Computed values

Task: estimate the HSE12s result for I replacing Te in As3TeY4 (space group #47) (site fraction 1/4).
Answer: density of states within about 0.4 eV of the Fermi level 0.234 states/eV per atom

Q: What does N12-SX give for the (11-20) surface of CdAl4As4Se (space group R3m) (8.1 Å film)?
A: The computed smallest direct gap is 2.138 eV.